Calculated properties

PET-OMat-S (machine-learned potential) run on BeZnS2 [P-4m2] finished: cell volume per atom = 17.2 A^3/atom
OFR2 run on VWMoRu [F-43m] finished: cell volume per atom = 14.5 A^3/atom